HSE06 ΔSCF on r2SCAN geometries predicts that a random atom in a-InGaZnO4 (cooling rate 270 K/ps) (defectless) (remark: not checked against measurements; a learned potential made the glass) has an avg. ΔBE(O 1s) (64 sites, vs. mean O BE of the defect-free film) of 0.04 eV, an O 1s core-level binding energy shift relative to the O average in the defect-free film (minimum over 64 sites) of -1.15 eV, a XPS binding-energy shift of O 1s from the oxygen average in the defect-free film (highest value among 64 sites) of 1.21 eV, an O 1s binding energy shift scatter (1σ, 64 sites) of 0.46 eV, an O 1s core-level shift (CLS) from the mean O 1s binding energy of the defect-free film, averaged over the 3 sites with 2 Ga and 1 Zn nearest neighbours of 0.28 eV and a site-averaged O 1s CLS in 3-fold gallium coordination (4 sites, site BE minus mean O BE in the defect-free film) of 0.42 eV. r2SCAN meta-GGA gives the (B_Si–C_O) defect complex in α-quartz SiO2 (global-minimum configuration found for each charge state) (remark: not checked against measurements) a relaxation volume ΔV_rel of the -1 charge state, Fermi energy at the valence band edge of -1.4 Å³ and a relaxation volume for q = -1, E_F at the CBM of -16.3 Å³.